Simulation summary

Task: estimate the r2SCAN+rVV10 result for Ba₄IrSe (C2/m, #12).
Answer: resistivity times mean free path along worst axis 111 ×10⁻¹⁶ Ω m²

Task: estimate the r2SCAN+rVV10 result for Ba₇SbSe₅ (Cmcm, #63).
Answer: shear modulus 18.5 GPa, Young's modulus 46.9 GPa, Poisson ratio 0.27, density 4.90 g/cm³, hydrostatic bulk modulus 33.9 GPa and universal anisotropy index 0.41